DFT results

- Zr3Cu4Ge4 (Immm): r²SCAN formation energy -0.52 eV/atom